Computed values

DFT-HSE06 predicts that Ti on Hf's site next to interstitial N in monoclinic HfO2 (space group P21/c) (charge 0, spin 1/2, about C1 symmetry, nucleus: Hf with 6 O at 2.03 to 2.25 Å and 1 N at 2.24 Å, 2.24 Å from the atom with the most spin) (remark: hardly checked against measurements for such a metal; this charge is never the stable one; the isotropic part lacks core polarization) has a principal component of A(¹⁷⁷Hf) with the smallest absolute value of 14.7 MHz, a hafnium-177 hyperfine interaction tensor eigenvalue with the middle absolute value of 15.2 MHz and a largest-magnitude principal value of the ¹⁷⁷Hf hyperfine tensor of 21.6 MHz.